With r2SCAN+rVV10, we obtain for bis(ethylcyclopentadienyl)ruthenium adsorbed on a full inhibitor layer of 2,2,6,6-tetramethyl-3,5-heptanedione (enol) (bound by Hthd + OH* → C11H19O2* + H2O; 1.4 per nm²), less one molecule per cell, on amorphous SiO$_{2}$ with 4.1 OH per 100 Å² of surface (A = 1.45 nm² per cell) (remark: not checked against measurements; one patch of a glass that a learned potential made; the slab has a lower form) a non-dissociative adsorption energy (negative if bound) of -0.99 eV.

With RPBE-D3//r2SCAN+rVV10, we obtain for Hf(NMe2)4 adsorbed on Si0.5Ge0.5(100), with OH on each dimer's Si and H on its Ge, on alternate sides of the row (molecular adsorption, coverage 0.82 nm⁻²) (remark: not checked against measurements; one random arrangement of the alloy; at best metastable, as a reacted form is lower in r2SCAN+rVV10) an electronic adsorption energy ΔE$_{ads}$, exothermic negative of -0.87 eV.